Calculated properties

- isomerization of cyclic C5* to CCCCC* over Ir(211), ring-C5: a ring of bare carbon atoms: harmonic transition-state theory on rev-vdW-DF2 (remark: this method missed its lab check on barriers) log10(k1/s⁻¹), forward step, T = 200 °C 7.0, log10(k1/s⁻¹), forward step, T = 300 °C 8.2, log10(k1/s⁻¹), forward step, T = 400 °C 9.0, log10 of the reverse rate constant in s⁻¹ at 300 °C -5.4
- (-111) surface of monoclinic HfO2, bare at first, then loaded with 3.1 HF per nm², cell area 1.31 nm²: RPBE//r2SCAN+rVV10 (remark: a rebuilt layer, which a real surface needn't reach) vacuum level offset between the modified and unmodified surfaces (modified minus unmodified), referenced to the bulk-like region of the slab 0.38 eV
- gas-phase reaction HfI4 + Si(NH2)3 → HfI3 + SiI(NH2)3, second reactant: a molecular model of a K centre, which is a threefold Si with an unpaired electron; surface modeled: silicon nitride: ωB97M-V//ωB97X-D3(BJ) (remark: another of the model's groups binds in the highest saddle, which may lie too low) quantum tunnelling correction factor at 100 °C from the Eckart model for the highest transition state 1, quantum tunnelling correction factor at 200 °C from the Eckart model for the highest transition state 1, quantum tunnelling correction factor at 300 °C from the Eckart model for the highest transition state 1, quantum tunnelling correction factor at 400 °C from the Eckart model for the highest transition state 1
- hydroxylated α-cristobalite SiO2(101) (single silanols, 4.9 OH/nm²), C atom (in C2H6Ga; bonded to 3 H and Ga; one of 2 alike) of the adsorbed product of the step O-H* + GaMe3 → O-GaMe2* + CH4, θ = 0.61 nm⁻²: r2SCAN+rVV10 (remark: the product may have lower forms) d(C–H) 1.09 Å, d(C–Ga) 1.94 Å, perpendicular height above the outermost heavy atom of the adsorbate-free substrate 1.7 Å
- Ni at the Ru/TiN coincidence phase boundary, (0001) plane of Ru against the Ti-terminated (111) plane of TiN, substitution at the most open Ru site, coverage one solute per 1.01 nm², 16 and 13 surface cells matched, relative rotation 13.9°, TiN strained 0.3% and 0.3%: r2SCAN (remark: not checked against measurements; an idealized interface, with no sites tried inside the TiN) segregation energy relative to a substitutional site in bulk Ru (negative = favorable segregation) -0.30 eV
- HfO2 (Pca2₁) doped with Ce at 6.25% of the cation sublattice, (111) film, εxx = εyy = -3%, single SQS cell (Hf30Ce2O64): LDA (remark: not checked against measurements) unit-cell dimension a 5.127 Å, b-axis length 4.960 Å, lattice parameter c 4.991 Å
- Ti substituting for Co at the coincidence interface of Si-terminated CoSi2(111) with Ta-terminated WC-type TaN(0001), one solute atom per 0.86 nm², matched at 7:12 surface cells, rotated by 10.9°, TaN strained by -2.2% and -2.2%: RPBE (remark: the same calculation in r2SCAN missed its lab check; an idealized interface, with no sites tried inside the TaN; the conductor would break within itself first) effect of solute on work of separation, per solute atom, Rice-Wang (positive = cohesion-enhancing, negative = embrittling), CoSi2-side fracture surface carrying the solute 0.58 eV
- ZrRuSi in P-62m, r2SCAN structure: r2SCAN + Boltzmann transport with a constant mean free path (remark: this method missed its lab check; so anisotropic that a polycrystal's value can lie far from the mean) effective carrier density derived from the magnitude of the averaged Hall coefficient at 295 K 1.94 ×10²² cm⁻³, carrier Hall mobility normalised to a mean free path of 1 nm at 295 K 2.12 cm²/Vs
- the aqueous cleavage of the Ge-H bond of GeH(SiH3)F-H (a cluster model of SiGe) by HF2⁻, 3 further explicit waters, etchant at 1 mol/L, an alternative to the lowest path found, direct path with no adduct: DLPNO-CCSD(T)/CBS//B3LYP-D4 plus ωB97M-V/SMD solvation (remark: this method missed its lab check; ωB97M-V's barriers for Ge and SiGe are far above those from measured etch rates) Gibbs free energy barrier at 25 °C (largest rise from the reactants or any preceding minimum) 136.4 kJ/mol
- gas-phase ion-pair formation e⁻ + BH2(vinyl) → BH2⁺ + C2H3⁻ + e⁻: B2GP-PLYP-D3(BJ)//ωB97X-D3(BJ) (remark: not checked against measurements) Eth (thermochemical, 0 K) 12.57 eV
- the reaction SiIN(C(CH3)(NCH(CH3)2))(CH(CH3)2)* → SiN(C(CH3)(NCH(CH3)2))(CH(CH3)2)* + I* on Ni/Si-terminated NiSi(111): harmonic transition-state theory on optB88-vdW//rev-vdW-DF2 (remark: the same calculation in rev-vdW-DF2 missed its lab check on barriers; the surface itself rearranges; the saddle has no imaginary mode on a rigid slab) log10(k1/s⁻¹), forward step, T = 200 °C 12.0, log10(k1/s⁻¹), forward step, T = 300 °C 12.3, log10(k1/s⁻¹), forward step, T = 400 °C 12.4
- amorphous In-Zn oxide (In:Zn = 1:3), interstitial H (charge 0; as H on metal; nearest metals Zn at 1.7 Å, Zn at 2.0 Å, Zn at 2.0 Å, Zn at 2.7 Å and Zn at 3.1 Å): LAK on r2SCAN geometries (remark: not checked against measurements; a learned potential made the glass; the structure isn't a minimum in HSE06; this form is never the stable one in HSE06) In, Ga and H hyperfine-induced ESR width (SD of the full spectrum about its centre) 12.7 mT, RMS field spread σB of the whole In, Ga and H EPR hyperfine pattern about its center of gravity (largest single-nucleus contribution excluded) 1.3 mT, PR_spin (fraction of cell, ≈150 atoms) 0.054
- the reactant complex of the gas-phase oxidative addition MoCp(CO)(NO) + NH3 → MoH(NH2)Cp(CO)(NO), singlet: PBE0-D3(BJ)//ωB97X-D3(BJ) (ωB97X-V for some structures) (remark: not checked against measurements) H(298 K) − ΣH(free reactants, 298 K) -141.4 kJ/mol
- amorphous In-Ga-Zn oxide (In:Ga:Zn = 2:1:3), Zn atom (neighbours O at 1.89, 1.96 and 1.97 Å; H at 1.74 Å; nearest metal Zn at 2.96 Å; 1.74 Å from the defect) at an O vacancy holding one H (charge +1; as H on metal; the missing O was bonded to 2 In and 2 Zn; nearest metals In at 1.9 Å, Zn at 1.9 Å, In at 2.4 Å, Zn at 2.4 Å and Zn at 3.7 Å): r2SCAN (remark: such values missed their lab check; a learned potential made the glass) C_Q(⁶⁷Zn) 24.6 MHz, EFG asymmetry parameter η 0.72
- amorphous InGaZnO4 quenched at 270 K/ps, O atom (bonded to 1 In, 1 Ga and 1 Zn; to 2 In, 1 Ga and 1 Zn without the defect; 2.63 Å from the defect) at an O vacancy (charge +2; the missing O was bonded to 1 In, 1 Ga and 2 Zn; nearest metals In at 2.4 Å, Zn at 2.4 Å, Ga at 2.6 Å, Zn at 3.0 Å and Zn at 3.2 Å): LAK on r2SCAN geometries (remark: such values missed their lab check; a learned potential made the glass) ¹⁷O NMR quadrupolar coupling parameter C_Q 4.40 MHz
- elementary step CHCCHCHCCH* + * → CHCCHCHCC* + H* on Mo(111): optB88-vdW//rev-vdW-DF2 (remark: not checked against measurements) reaction energy for separately adsorbed reactants and products -0.26 eV
- SiCl3N(C(CH3)(NCH(CH3)2))(CH(CH3)2)* → iPr-amd* + SiCl3* on the Co/Si-terminated CoSi(100) surface, iPr-amd: N,N'-diisopropylacetamidinate: harmonic transition-state theory on rev-vdW-DF2 (remark: this method missed its lab check on barriers; only an estimate, as no saddle converged; further bonds break past the saddle) log10 of the reverse reaction rate per site in s⁻¹ at unit coverages and 300 °C -12.0, reactive sticking coefficient at 300 °C (log10) -5.5
- the bcc Mo(110) / Al-terminated θ-CuAl2(110) junction, listed from the bottom up, matched at 15:5 surface cells, strained by up to 2.8%, each crystal's close-packed rows turned from the last one's by 2°: RPBE (remark: the same calculation in r2SCAN missed its lab check; an idealized interface) work of adhesion between lower molybdenum and upper CuAl2 2.57 J/m2
- bare ruthenium (0001) substrate, band of the scissor of CH2 bonded to C and three Ru (one mode per cell) at the reacting site before the step Et* + H* → C2H6 (earlier: C2H6 dissociates at a bond to H), simulation cell of 1.0 nm²: r2SCAN+rVV10 (remark: such values missed their lab check in r2SCAN+rVV10) ν̃_harm 1178 cm^-1, harmonic band position after H → D exchange 833 cm^-1
- diffusion of the Ru vacancy along the coincidence interface of RuAl(110) with Ta-terminated WC-type TaN(0001), 6:10 coincidence cell, rotation angle 24.7°, TaN strained by 1.6% and -0.5%: r2SCAN (remark: this method missed its lab check; an idealized interface) point-defect segregation energy from bulk RuAl (negative if exothermic) -0.23 eV
- HCHO on δ-Ni2Si(100), Ni-terminated, in the b < a < c axis setting: detailed balance with unit sticking on RPBE//rev-vdW-DF2 (remark: the same calculation in rev-vdW-DF2 missed its lab check on binding energies) log₁₀ of the desorption rate coefficient in s⁻¹ at 200 °C 12.9, log₁₀ of the desorption rate coefficient in s⁻¹ at 300 °C 13.6, log₁₀ of the desorption rate coefficient in s⁻¹ at 400 °C 14.0
- dissociative electron attachment to gas-phase C2HF5 yielding H⁻ and C2F5, parent molecule: pentafluoroethane: ωB97M-V//ωB97X-D3(BJ) (remark: not checked against measurements) Eth (thermochemical, 0 K) 3.61 eV
- SiBrCl/C54-TiSi2(111) (Si-terminated): rev-vdW-DF2 (remark: this method missed its lab check; some starts fell apart, so it may be short-lived) formation energy relative to HCl(g), SiH4(g), HBr(g) and H2(g) -2.21 eV
- a shorted capacitor of polar (Pca21) Hf0.5Zr0.5O2 (111) between Ru(0001) electrodes, 6 cation planes thick, ordered alloy, hcp Ru strained to fit the film, abrupt single-domain model, polarization counted from cubic fluorite, with 1/4 O removed for each outermost cation at its top interface, polarized away from the top interface: PBEsol with a finer k-mesh on r2SCAN+rVV10 geometries (remark: not checked against measurements; includes any change in the interface's reconstruction) energy relative to the stoichiometric interface (O2 reference at 0 K, uncorrected) 3.50 eV per O removed